Calculated properties

the aqueous oxidation of the Si-Si bond of SiH2F-SiH3 (a cluster model of silicon) by H2O2 with HF, 3 further explicit waters, etchant at 1 mol/L, its parts already together, one-step oxidation
functional: DLPNO-CCSD(T)/CBS//B3LYP-D4 plus ωB97M-V/SMD solvation
remark: this method missed its lab check
G_rel of the reactant complex (RC) at 25 °C, with the infinitely separated reactants set to zero: 27.6 kJ mol⁻¹
relative Gibbs energy of the TS referenced to separated reactants (3 Si-O bonds formed, Si-Si bond broken, O-O bond broken, 4 H transferred, 25 °C): 82.1 kJ mol⁻¹
G(product complex) − G(separated reactants) at 25 °C: -521.2 kJ mol⁻¹

neutral Si–Ge bond hydrolysis in SiH2(GeH3)–GeH3 (SiGe cluster model) in water, no extra explicit waters, [etchant] = 1 mol/L, direct path with no adduct formed
functional: LC-ωPBE-D3(BJ)/SMD//B3LYP-D4
remark: this method missed its lab check
G_rel of the reactant complex (RC) at 25 °C, with the infinitely separated reactants set to zero: 11.5 kJ mol⁻¹
Gibbs free energy of the transition state (Si–O formation, Si–Ge cleavage and H transfer) relative to the separated reactants at 25 °C: 180.4 kJ mol⁻¹
G(product complex) − G(separated reactants) at 25 °C: -28.7 kJ mol⁻¹

aqueous etch step in which water, assisted by H3PO4, cleaves the Si-Si bond of the Si cluster model Si(SiH3)2F-SiH3, explicit solvation by 3 further H2O, 1 mol dm⁻³ etchant, by an associative mechanism
functional: r2SCAN-D4/SMD//B3LYP-D4
remark: this method missed its lab check
G_rel of the reactant complex (RC) at 25 °C, with the infinitely separated reactants set to zero: 19.5 kJ mol⁻¹
ΔG(separated reactants → TS1) for Si-O formation with 2 H transfers at 25 °C: 80.6 kJ mol⁻¹
Gibbs energy change from the separated reactants to the first intermediate (adduct) at 25 °C: 57.9 kJ mol⁻¹
Gibbs energy change from the separated reactants to transition state 2 (Si–Si bond scission) at 25 °C: 107.8 kJ mol⁻¹
G_rel of intermediate 2 after bond scission and attachment of a new group to the center (25 °C, reference: separated reactants): 96.9 kJ mol⁻¹
free energy of the third transition state (2 hydrogen transfers) relative to the isolated reactants at 25 °C: 91.8 kJ mol⁻¹

the aqueous cleavage of the Si-O bond of Si(SiH3)3-OH (a cluster model of silicon) by water, 3 further explicit waters, in pure water, associative path
functional: r2SCAN-D4/SMD//B3LYP-D4
remark: this method missed its lab check
G_rel of the reactant complex (RC) at 25 °C, with the infinitely separated reactants set to zero: 8.6 kJ mol⁻¹
ΔG at 25 °C from the separated reactants to the first transition state (Si–O bond formation with hydrogen transfer): 90.4 kJ mol⁻¹
free energy of the adduct intermediate relative to the isolated reactants at 25 °C: 82.5 kJ mol⁻¹
G(TS2) − ΣG(isolated reactants) for Si–O bond breaking with 2 H transfers at 25 °C: 83.5 kJ mol⁻¹
G(product complex) − G(separated reactants) at 25 °C: 8.9 kJ mol⁻¹

aqueous cleavage of the Si-B bond of SiF3-BH3⁻ (a cluster model of boron-doped silicon) by F⁻, explicit solvation by 3 further H2O, 1 mol dm⁻³ etchant, by an associative mechanism
functional: LC-ωPBE-D3(BJ)/SMD//B3LYP-D4
remark: this method missed its lab check; continuum solvation is poor at so high a charge
G_rel of the reactant complex (RC) at 25 °C, with the infinitely separated reactants set to zero: 46.9 kJ mol⁻¹
ΔG at 25 °C from the separated reactants to the first transition state (Si–O bond formation with hydrogen transfer): 100.5 kJ mol⁻¹
Gibbs energy change from the separated reactants to the first intermediate (adduct) at 25 °C: 92.8 kJ mol⁻¹
Gibbs energy ΔG of transition state 2 (transfer of hydrogen) relative to the infinitely separated reactants at 25 °C: 136.7 kJ mol⁻¹
second-intermediate free energy referenced to the free reactants (adduct, 25 °C): 22.1 kJ mol⁻¹
Gibbs energy of the third transition state relative to the separated reactants (Si-F forms and Si-B breaks, 25 °C): 76.7 kJ/mol

wet-etch step in which H3PO4 and H3O⁺ in water jointly break the Si-O bond of the SiO2 cluster model Si(OSiH3)(OH)2-OSiH3, 3 more waters included explicitly, 1 mol dm⁻³ etchant with its components already associated, proceeds associatively
functional: LC-ωPBE-D3(BJ)/SMD//B3LYP-D4
remark: this method missed its lab check
G_rel of the reactant complex (RC) at 25 °C, with the infinitely separated reactants set to zero: 28.0 kJ mol⁻¹
first transition-state free energy referenced to the reactants at infinite separation (silicon–oxygen bond formation, 25 °C): 71.9 kJ mol⁻¹
Gibbs energy change from the separated reactants to the first intermediate (adduct) at 25 °C: 59.4 kJ mol⁻¹
Gibbs energy ΔG of transition state 2 (transfer of hydrogen) relative to the infinitely separated reactants at 25 °C: 67.0 kJ mol⁻¹
second-intermediate free energy referenced to the free reactants (adduct, 25 °C): 68.4 kJ mol⁻¹
G(product complex) − G(separated reactants) at 25 °C: 42.3 kJ mol⁻¹

silicon oxidation by aqueous H2O2 in the cluster approximation (Si-Si bond of Si(SiH3)F2-SiH3), 2 more waters included explicitly, 1 mol dm⁻³ etchant, oxidation proceeds stepwise
functional: ωB97M-V/SMD//B3LYP-D4
remark: this method missed its lab check
G_rel of the reactant complex (RC) at 25 °C, with the infinitely separated reactants set to zero: 17.5 kJ mol⁻¹
free energy of the adduct intermediate relative to the isolated reactants at 25 °C: 43.1 kJ mol⁻¹
relative Gibbs energy of TS2 at 25 °C (forming Si–O, breaking Si–Si and O–O, 2 H transfers, separated reactants = 0): 69.5 kJ mol⁻¹
G(product complex) − G(separated reactants) at 25 °C: -530.6 kJ mol⁻¹

SiH(SiH3)2-SiH3 + HO2⁻ reaction in water (Si–Si bond oxidation, silicon cluster model), 2 more waters included explicitly, 1 mol dm⁻³ etchant, oxidation proceeds stepwise
functional: LC-ωPBE-D3(BJ)/SMD//B3LYP-D4
remark: this method missed its lab check
G_rel of the reactant complex (RC) at 25 °C, with the infinitely separated reactants set to zero: 33.3 kJ mol⁻¹
first transition-state free energy referenced to the reactants at infinite separation (silicon–oxygen bond formation, 25 °C): 39.9 kJ mol⁻¹
ΔG(INT) vs. separated reactants (bond intact, 25 °C): 33.8 kJ mol⁻¹
free energy of the second transition state (Si–O bond forming, Si–Si and O–O bonds breaking, hydrogen transfer) with respect to the isolated reactants at 25 °C: 85.0 kJ mol⁻¹
G(product complex) − G(separated reactants) at 25 °C: -468.6 kJ mol⁻¹

wet-etch step in which aqueous HF2⁻ breaks the In-N bond of the InN cluster model InF2(H2O)-NHIn(OH)2(H2O), 3 additional explicit H₂O, etchant at 1 mol L⁻¹, path starting with binding of the new group at the metal center
functional: r2SCAN-D4/SMD//B3LYP-D4
remark: this method missed its lab check; includes the metal's uptake of water; the metal may hold too few waters; forms with a further bridge, which can be much lower, were left out
G_rel of the reactant complex (RC) at 25 °C, with the infinitely separated reactants set to zero: -79.0 kJ mol⁻¹
ΔG‡ of the first step (concerted In–F formation and In–O cleavage) measured from the separated reactants at 25 °C: -53.7 kJ mol⁻¹
ΔG of the intermediate vs. separated reactants (bond intact, new ligand other than H2O on the metal, 25 °C): -93.1 kJ mol⁻¹
free-energy change from the separated reactants to the second transition state (In–N bond scission accompanied by hydrogen transfer) at 25 °C: -24.6 kJ mol⁻¹
G(product complex) − G(separated reactants) at 25 °C: -109.3 kJ mol⁻¹

Si–Si bond-breaking reaction of NH4⁺/F⁻ with SiH(OH)2-SiH3, a cluster model for silicon, in water, 3 more waters included explicitly, 1 mol dm⁻³ etchant with its components already associated, proceeds associatively
functional: LC-ωPBE-D3(BJ)/SMD//B3LYP-D4
remark: this method missed its lab check
G_rel of the reactant complex (RC) at 25 °C, with the infinitely separated reactants set to zero: 11.0 kJ mol⁻¹
first transition-state free energy referenced to the reactants at infinite separation (silicon–fluorine bond formation, 25 °C): 40.7 kJ mol⁻¹
Gibbs energy change from the separated reactants to the first intermediate (adduct) at 25 °C: 29.3 kJ mol⁻¹
Gibbs energy change from the separated reactants to transition state 2 (Si–Si bond scission) at 25 °C: 69.2 kJ mol⁻¹
G_rel of intermediate 2 after bond scission and attachment of a new group to the center (25 °C, reference: separated reactants): 47.7 kJ mol⁻¹
G(product complex) − G(separated reactants) at 25 °C: -75.8 kJ mol⁻¹

H3PO4-promoted hydrolytic cleavage of the Si(NH2)2-NH bond (Si–N) in cyclic Si(NH2)2NH(SiH2NH) (a cluster model for silicon nitride) in water, explicit solvation by 3 further H2O, 1 mol dm⁻³ etchant, by an associative mechanism
functional: ωB97M-V/SMD//B3LYP-D4
remark: this method missed its lab check
G_rel of the reactant complex (RC) at 25 °C, with the infinitely separated reactants set to zero: -1.3 kJ mol⁻¹
first transition-state free energy referenced to the reactants at infinite separation (silicon–oxygen bond formation, 25 °C): 7.9 kJ mol⁻¹
Gibbs energy change from the separated reactants to the first intermediate (adduct) at 25 °C: 0.8 kJ mol⁻¹
second-intermediate free energy referenced to the free reactants (adduct, 25 °C): -26.6 kJ mol⁻¹
Gibbs free energy of TS3 (H transfer) relative to the separated reactants at 25 °C: -25.1 kJ mol⁻¹
Int3 adduct free energy vs. free reactants (25 °C): -54.4 kJ mol⁻¹

aqueous cleavage of the Si-N bond of Si(OSi(OH)3)(OH)2-NHSiH3 (a cluster model of nitride with silica on it) by HF with HCl, 3 more waters included explicitly, 1 mol dm⁻³ etchant with its components already associated, proceeds associatively
functional: ωB97M-V/C-PCM//B3LYP-D4
remark: this method missed its lab check
G_rel of the reactant complex (RC) at 25 °C, with the infinitely separated reactants set to zero: -9.2 kJ mol⁻¹
ΔG at 25 °C from the separated reactants to the first transition state (Si–F bond formation with hydrogen transfer): 5.9 kJ mol⁻¹
free energy of the adduct intermediate relative to the isolated reactants at 25 °C: -35.7 kJ mol⁻¹
ΔG of TS2 vs. separated reactants (Si–N cleavage, 25 °C): -13.0 kJ mol⁻¹
G(product complex) − G(separated reactants) at 25 °C: -85.6 kJ mol⁻¹

Si-H bond breaking of SiH(CH3)2-H, modeling H-rich SiC or SiCO, by HF2⁻ in aqueous medium, with 3 extra water molecules treated explicitly, 1 mol L⁻¹ etchant, direct pathway involving no adduct
functional: PBE0-D3(BJ)/SMD//B3LYP-D4
remark: this method missed its lab check
G_rel of the reactant complex (RC) at 25 °C, with the infinitely separated reactants set to zero: 29.5 kJ mol⁻¹
G(TS) − ΣG(isolated reactants) at 25 °C for Si–F formation and Si–H scission with H transfer: 89.1 kJ mol⁻¹
G(product complex) − G(separated reactants) at 25 °C: -35.8 kJ mol⁻¹

aqueous oxidation of the Ge-Ge bond of Ge(OGeH3)2(GeH3)-GeH3 (a cluster model of germanium under its native oxide) by peracetic acid, 3 more waters included explicitly, 1 mol dm⁻³ etchant, oxidation proceeds stepwise
functional: ωB97M-V/SMD//B3LYP-D4
remark: this method missed its lab check
G_rel of the reactant complex (RC) at 25 °C, with the infinitely separated reactants set to zero: 12.9 kJ mol⁻¹
ΔG(separated reactants → TS1) for Ge-O formation with 4 H transfers at 25 °C: 73.1 kJ mol⁻¹
free energy of the adduct intermediate relative to the isolated reactants at 25 °C: 26.7 kJ mol⁻¹
G(product complex) − G(separated reactants) at 25 °C: -372.6 kJ mol⁻¹

attack of aqueous F⁻, accompanied by NH4⁺, on SiGe (modeled by the SiH2(GeH3)-GeH3 cluster) with rupture of the Si–Ge bond, 3 more waters included explicitly, 1 mol dm⁻³ etchant with its components already associated, proceeds associatively
functional: PBE0-D3(BJ)/SMD//B3LYP-D4
remark: this method missed its lab check
G_rel of the reactant complex (RC) at 25 °C, with the infinitely separated reactants set to zero: 24.0 kJ mol⁻¹
first transition-state free energy referenced to the reactants at infinite separation (silicon–fluorine bond formation, 25 °C): 71.1 kJ mol⁻¹
Gibbs energy change from the separated reactants to the first intermediate (adduct) at 25 °C: 53.0 kJ mol⁻¹
G_rel of intermediate 2 after bond scission and attachment of a new group to the center (25 °C, reference: separated reactants): 78.9 kJ mol⁻¹
INT3 free energy at 25 °C referenced to infinitely separated reactants (after bond scission, with a new group on the reaction center): 85.9 kJ mol⁻¹
relative Gibbs energy of TS4 (hydrogen transfer, 25 °C, separated reactants taken as zero): 95.9 kJ mol⁻¹

the aqueous oxidation of the Si-Ge bond of Si(OH)F2-GeH3 (a cluster model of SiGe) by HO2⁻, 3 further explicit waters, etchant at 1 mol/L, multistep oxidation
functional: LC-ωPBE-D3(BJ)/SMD//B3LYP-D4
remark: this method missed its lab check
G_rel of the reactant complex (RC) at 25 °C, with the infinitely separated reactants set to zero: -32.9 kJ mol⁻¹
free energy of the adduct intermediate relative to the isolated reactants at 25 °C: -33.3 kJ mol⁻¹
G_rel of TS2 (Ge–O formation, Si–Ge and O–O scission, H-transfer, 25 °C, zero at isolated reactants): 10.0 kJ mol⁻¹
G(product complex) − G(separated reactants) at 25 °C: -502.0 kJ mol⁻¹

oxidation reaction between H2SO5(aq) and the silicon-carbon bond of Si(OH)2F-CH3 (cluster representation of a low-permittivity organosilicate), microsolvated by 3 additional waters, 1 M etchant with its components preassociated, oxidation via a stepwise route
functional: r2SCAN-D4/SMD//B3LYP-D4
remark: this method missed its lab check
G_rel of the reactant complex (RC) at 25 °C, with the infinitely separated reactants set to zero: 10.7 kJ mol⁻¹
free energy of the adduct intermediate relative to the isolated reactants at 25 °C: 56.6 kJ mol⁻¹
ΔG of TS2 relative to the separated reactants (C–O formation, Si–C and O–O cleavage, H transfer, 25 °C): 87.6 kJ mol⁻¹
G(product complex) − G(separated reactants) at 25 °C: -314.1 kJ mol⁻¹

the aqueous cleavage of the Si-O bond of SiF3-OSiH3 (a cluster model of SiO2) by acid hydrolysis with H3O⁺, 6 further explicit waters, etchant at 1 mol/L, associative path
functional: LC-ωPBE-D3(BJ)/SMD//B3LYP-D4
remark: this method missed its lab check; probably too high, as the hydronium must stay beside the bond
G_rel of the reactant complex (RC) at 25 °C, with the infinitely separated reactants set to zero: 31.2 kJ mol⁻¹
first transition-state free energy referenced to the reactants at infinite separation (silicon–oxygen bond formation, 25 °C): 38.0 kJ mol⁻¹
Gibbs energy change from the separated reactants to the first intermediate (adduct) at 25 °C: 24.2 kJ mol⁻¹
second-intermediate free energy referenced to the free reactants (adduct, 25 °C): 21.3 kJ mol⁻¹
Gibbs free energy of TS3 (H transfer) relative to the separated reactants at 25 °C: 37.1 kJ mol⁻¹
Int3 adduct free energy vs. free reactants (25 °C): 38.2 kJ mol⁻¹

the aqueous cleavage of the Si-O bond of Si(CH3)(OH)2-OSiH3 (a cluster model of a low-k organosilicate) by HF2⁻, no further explicit waters, etchant at 1 mol/L, associative path
functional: PBE0-D3(BJ)/SMD//B3LYP-D4
remark: this method missed its lab check; with so few waters the separated reactants lie too high, so the etchant seems too reactive
G_rel of the reactant complex (RC) at 25 °C, with the infinitely separated reactants set to zero: -6.6 kJ mol⁻¹
first transition-state free energy referenced to the reactants at infinite separation (silicon–fluorine bond formation, 25 °C): 45.8 kJ mol⁻¹
free energy of the adduct intermediate relative to the isolated reactants at 25 °C: 34.7 kJ mol⁻¹
ΔG of TS2 vs. separated reactants (Si–O cleavage, 25 °C): 42.5 kJ mol⁻¹
G(product complex) − G(separated reactants) at 25 °C: -1.4 kJ mol⁻¹

cleavage by F⁻ with NH4⁺ of the Si–N bond of Si(OSiH3)(NH2)2–NHSiH3, a silicon oxynitride cluster, in aqueous medium, 3 more waters included explicitly, 1 mol dm⁻³ etchant with its components already associated, proceeds associatively
functional: ωB97M-V/SMD//B3LYP-D4
remark: this method missed its lab check
G_rel of the reactant complex (RC) at 25 °C, with the infinitely separated reactants set to zero: 20.9 kJ mol⁻¹
first transition-state free energy referenced to the reactants at infinite separation (silicon–fluorine bond formation, 25 °C): 45.5 kJ mol⁻¹
Gibbs energy change from the separated reactants to the first intermediate (adduct) at 25 °C: 26.0 kJ mol⁻¹
Gibbs energy ΔG of transition state 2 (transfer of hydrogen) relative to the infinitely separated reactants at 25 °C: 45.1 kJ mol⁻¹
second-intermediate free energy referenced to the free reactants (adduct, 25 °C): 20.7 kJ mol⁻¹
G_rel of the 3rd TS (Si-N bond-breaking step, T = 25 °C, zero at isolated reactants): 28.6 kJ mol⁻¹

wet-etch step in which aqueous H2PO4⁻ breaks the Al-O bond of the Al2O3 cluster model Al(OH)2(H2O)-OAl(OH)2(H2O), 3 additional explicit H₂O, etchant at 1 mol L⁻¹, path starting with binding of the new group at the metal center
functional: r2SCAN-D4/SMD//B3LYP-D4
remark: this method missed its lab check; includes the metal's uptake of water; the metal may hold too few waters; forms with a further bridge, which can be much lower, were left out
G_rel of the reactant complex (RC) at 25 °C, with the infinitely separated reactants set to zero: -38.6 kJ mol⁻¹
ΔG at 25 °C from the separated reactants to the first transition state (Al–O bond formation with hydrogen transfer): -19.6 kJ mol⁻¹
ΔG of TS2 vs. separated reactants (Al–O cleavage, 25 °C): -33.4 kJ mol⁻¹
G(product complex) − G(separated reactants) at 25 °C: -55.9 kJ mol⁻¹

oxidation of the Si–Ge bond in SiGe (modeled by the cluster Si(OH)3-GeH3) by H2O2 combined with HF in aqueous solution, microsolvated by 3 additional waters, 1 M etchant with its components preassociated, oxidation via a stepwise route
functional: ωB97M-V/C-PCM//B3LYP-D4
remark: this method missed its lab check
G_rel of the reactant complex (RC) at 25 °C, with the infinitely separated reactants set to zero: 16.4 kJ mol⁻¹
free energy of the adduct intermediate relative to the isolated reactants at 25 °C: 70.7 kJ mol⁻¹
ΔG(TS2) vs. separated reactants, Ge–O bond forming, Si–Ge and O–O bonds breaking, 3 H transfers, T = 25 °C: 104.5 kJ mol⁻¹
G(product complex) − G(separated reactants) at 25 °C: -483.6 kJ mol⁻¹

aqueous cleavage of the Si-O bond of Si(CH3)2-O in the ring Si(CH3)2O(SiH2O)3 (a cluster model of a low-k organosilicate) by F⁻, explicit solvation by 3 further H2O, 1 mol dm⁻³ etchant, by an associative mechanism
functional: LC-ωPBE-D3(BJ)/SMD//B3LYP-D4
remark: this method missed its lab check
G_rel of the reactant complex (RC) at 25 °C, with the infinitely separated reactants set to zero: 44.2 kJ mol⁻¹
first transition-state free energy referenced to the reactants at infinite separation (silicon–fluorine bond formation, 25 °C): 71.7 kJ mol⁻¹
free energy of the adduct intermediate relative to the isolated reactants at 25 °C: 69.3 kJ mol⁻¹
ΔG of TS2 vs. separated reactants (Si–O cleavage, 25 °C): 90.0 kJ mol⁻¹
G(product complex) − G(separated reactants) at 25 °C: 62.6 kJ mol⁻¹

splitting of Si(OH)2F–CH3 (a cluster mimicking low-k organosilica) at the Si–C bond by HF and H3O⁺ acting together in water, 3 more waters included explicitly, 1 mol dm⁻³ etchant with its components already associated, proceeds associatively
functional: ωB97M-V/C-PCM//B3LYP-D4
remark: this method missed its lab check
G_rel of the reactant complex (RC) at 25 °C, with the infinitely separated reactants set to zero: 28.1 kJ mol⁻¹
ΔG at 25 °C from the separated reactants to the first transition state (Si–F bond formation with hydrogen transfer): 69.2 kJ mol⁻¹
free energy of the adduct intermediate relative to the isolated reactants at 25 °C: 49.2 kJ mol⁻¹
ΔG of TS2 vs. separated reactants (Si–C cleavage + H transfer, 25 °C): 156.8 kJ mol⁻¹
G(product complex) − G(separated reactants) at 25 °C: -79.3 kJ mol⁻¹

oxidation of the Ge–Si bond in SiGe (modeled by the cluster Ge(SiH3)2(OH)-SiH3) by H2O2 combined with HF in aqueous solution, microsolvated by 3 additional waters, 1 M etchant with its components preassociated, oxidation via a stepwise route
functional: ωB97M-V/C-PCM//B3LYP-D4
remark: this method missed its lab check
G_rel of the reactant complex (RC) at 25 °C, with the infinitely separated reactants set to zero: 19.6 kJ mol⁻¹
first transition-state free energy referenced to the reactants at infinite separation (silicon–fluorine bond formation, 25 °C): 71.9 kJ mol⁻¹
ΔG(IM1) vs. separated reactants (bond intact, 25 °C): 48.1 kJ mol⁻¹
ΔG of TS2 vs. separated reactants (Ge–Si cleavage, 25 °C): 66.9 kJ mol⁻¹
G(INT2) − G(separated reactants) at 25 °C (bond cleaved, no new bond in its place): 22.1 kJ mol⁻¹
Gibbs energy of the third transition state relative to the separated reactants (Ge-O forms, O-O breaks and 3 H transfers, 25 °C): 71.5 kJ/mol

Ge-N scission by HF2⁻ at an oxidized Ge nitride surface (aqueous, cluster model GeF3-NH2), explicit solvation by 3 further H2O, 1 mol dm⁻³ etchant, by an associative mechanism
functional: PBE0-D3(BJ)/SMD//B3LYP-D4
remark: this method missed its lab check
G_rel of the reactant complex (RC) at 25 °C, with the infinitely separated reactants set to zero: 26.0 kJ mol⁻¹
Gibbs energy change from the separated reactants to the first intermediate (adduct) at 25 °C: -12.9 kJ mol⁻¹
Gibbs free energy of TS2 (2 H transfers) relative to the separated reactants at 25 °C: -13.6 kJ mol⁻¹
second-intermediate free energy referenced to the free reactants (adduct, 25 °C): -24.9 kJ mol⁻¹
free energy of the third transition state (3 hydrogen transfers) relative to the isolated reactants at 25 °C: -25.4 kJ mol⁻¹
Int3 adduct free energy vs. free reactants (25 °C): -47.6 kJ mol⁻¹

oxidation of the Si–H bond of Si(OH)3-H in aqueous H2O2/HCl solution, microsolvated by 3 additional waters, 1 M etchant with its components preassociated, oxidation via a stepwise route
functional: ωB97M-V/C-PCM//B3LYP-D4
remark: this method missed its lab check
G_rel of the reactant complex (RC) at 25 °C, with the infinitely separated reactants set to zero: 18.3 kJ mol⁻¹
ΔG(separated reactants → TS1) for Si-O formation with 2 H transfers at 25 °C: 61.4 kJ mol⁻¹
free energy of the adduct intermediate relative to the isolated reactants at 25 °C: 44.3 kJ mol⁻¹
G(TS2) − G(separated reactants), H–O forming, Si–H breaking, O–O breaking, 2 H transfers, 25 °C: 105.4 kJ mol⁻¹
G(product complex) − G(separated reactants) at 25 °C: -442.5 kJ mol⁻¹

aqueous-phase attack of the H2PO4⁻ ion that cleaves the Si–N bond of Si(NHSiH3)(OH)2-NHSiH3 (a cluster representing silicon nitride), explicit solvation by 3 further H2O, 1 mol dm⁻³ etchant, by an associative mechanism
functional: ωB97M-V/C-PCM//B3LYP-D4
remark: this method missed its lab check
G_rel of the reactant complex (RC) at 25 °C, with the infinitely separated reactants set to zero: 5.3 kJ mol⁻¹
first transition-state free energy referenced to the reactants at infinite separation (silicon–oxygen bond formation, 25 °C): 57.7 kJ mol⁻¹
free energy of the adduct intermediate relative to the isolated reactants at 25 °C: -0.9 kJ mol⁻¹
ΔG of TS2 vs. separated reactants (Si–N cleavage, 25 °C): -0.3 kJ mol⁻¹
G(product complex) − G(separated reactants) at 25 °C: -30.5 kJ mol⁻¹

aqueous hydrolysis of the Si-O bond of Si(OH)3-OPO(OH)2 (a cluster model of phosphosilicate glass) assisted by NH3, explicit solvation by 3 further H2O, 1 mol dm⁻³ etchant, by an associative mechanism
functional: ωB97M-V/SMD//B3LYP-D4
remark: this method missed its lab check
G_rel of the reactant complex (RC) at 25 °C, with the infinitely separated reactants set to zero: -60.1 kJ mol⁻¹
ΔG at 25 °C from the separated reactants to the first transition state (Si–O bond formation with hydrogen transfer): -9.8 kJ mol⁻¹
free energy of the adduct intermediate relative to the isolated reactants at 25 °C: -18.1 kJ mol⁻¹
G(product complex) − G(separated reactants) at 25 °C: -55.9 kJ mol⁻¹

reaction GeH2(GeH3)-GeH3 + H2O (Ge-Ge cleavage, aqueous, Ge cluster model), neat H₂O, direct path not via an adduct, 6 added explicit H₂O
functional: LC-ωPBE-D3(BJ)/SMD//B3LYP-D4
remark: this method missed its lab check
G_rel of the reactant complex (RC) at 25 °C, with the infinitely separated reactants set to zero: 14.7 kJ mol⁻¹
ΔG(INT) relative to isolated reactants (bond cleaved, new group on central atom, T = 25 °C): 171.5 kJ mol⁻¹
G(product complex) − G(separated reactants) at 25 °C: 40.2 kJ mol⁻¹

wet-etch step in which aqueous OH⁻ breaks the In-N bond of the InN cluster model InCl2(H2O)-NHIn(OH)2(H2O), hydrolytic pathway, 1 M etchant, 3 added explicit waters
functional: r2SCAN-D4/SMD//B3LYP-D4
remark: this method missed its lab check; includes the metal's uptake of water; the metal may hold too few waters; forms with a further bridge, which can be much lower, were left out
G_rel of the reactant complex (RC) at 25 °C, with the infinitely separated reactants set to zero: -69.0 kJ mol⁻¹
relative Gibbs free energy of the In–N cleavage TS at 25 °C (separated reactants = 0): -13.2 kJ mol⁻¹
G(product complex) − G(separated reactants) at 25 °C: -83.7 kJ mol⁻¹

wet-etch step in which aqueous OH⁻ breaks the Si-N bond of the SiCN cluster model SiF3-N(CH3)SiH3, explicit solvation by 3 further H2O, 1 mol dm⁻³ etchant, by an associative mechanism
functional: DLPNO-CCSD(T)/CBS//B3LYP-D4 plus ωB97M-V/SMD solvation
remark: this method missed its lab check
G_rel of the reactant complex (RC) at 25 °C, with the infinitely separated reactants set to zero: 37.8 kJ mol⁻¹
ΔG at 25 °C from the separated reactants to the first transition state (Si–O bond formation with hydrogen transfer): 43.5 kJ mol⁻¹
Gibbs energy change from the separated reactants to the first intermediate (adduct) at 25 °C: -60.7 kJ mol⁻¹
Gibbs energy ΔG of transition state 2 (transfer of hydrogen) relative to the infinitely separated reactants at 25 °C: -12.0 kJ mol⁻¹
second-intermediate free energy referenced to the free reactants (adduct, 25 °C): -18.5 kJ mol⁻¹
Int3 adduct free energy vs. free reactants (25 °C): -36.1 kJ mol⁻¹